Formula	Space group	Method	Formation energy [eV per atom]
Ca₆Ba	R3̄	HSE	0.04
In₂Ir₄WMo	P4/mmm	GGA-PBEsol	-0.22